Calculated properties

LiNaS2 (space group #194), +3% biaxial strain in the (0001) plane, other dimensions held; WC; mean electron mass 0.41 m_e